DFT results

Crystal	Method	Remark	Activation barrier from the separately adsorbed reactants [eV]
reaction H2O* + O* → 2 OH* on Ni-terminated δ-Ni2Si(100) (axes b < a < c)	optB88-vdW//rev-vdW-DF2	the same calculation in rev-vdW-DF2 missed its lab check	0.32